{"compound": "Th3Pt4", "space_group": "No. 148", "system": "neutral missing Pt atom (v_Pt) (site 2 of 3), 28-site supercell", "method": "r2SCAN+D3(BJ)", "density of states N(E) averaged over approximately E_F ± 0.4 eV [states/eV per atom]": 0.626}
{"compound": "kesterite copper zinc germanium sulfide", "system": "Mn substituting for Cu (Mn_Cu) (site 1 of 2), 1/8 substitution", "method": "SevenNet-0 (machine-learned potential)", "ΔE_sub [eV]": -0.21}
{"compound": "Pd5SnAs2", "space_group": "No. 71", "method": "hybrid DFT (HSE06)", "formation energy per atom [eV/atom]": -0.54}
{"compound": "SnGeO4", "space_group": "No. 47", "system": "(0 0 1) facet, film 9.8 angstroms in thickness", "method": "HISS", "E_vac − E_CBM [eV]": 4.99}
{"compound": "Sr3Pd7Al2", "space_group": "No. 166", "method": "PET-OMat-S (machine-learned potential)", "elastic constant C44 [GPa]": 29.67, "polycrystalline Poisson's ratio ν (Hill average)": 0.321, "speed of sound (longitudinal, polycrystalline) [km s⁻¹]": 4.069, "aggregate shear-wave velocity V_S [km s⁻¹]": 2.088, "elastic Debye temperature θ_D [K]": 256.5}
{"compound": "AlSiP3", "space_group": "No. 62", "system": "(0 0 1) facet, film 12.1 angstroms in thickness", "method": "DFT (r2SCAN)", "ionization potential (IP) [eV]": 5.33}
{"compound": "rhombohedral BiAlO3", "system": "Cr substituting for Bi (Cr_Bi), 1/8 substitution", "method": "DFT (PBEsol)", "ΔE_sub [eV]": 0.01}
{"compound": "Sr2Sc2O5", "space_group": "No. 12", "method": "DFT (PBEsol)", "remark": "without LO-TO splitting", "highest-frequency Γ mode without LO–TO splitting [cm⁻¹]": 600}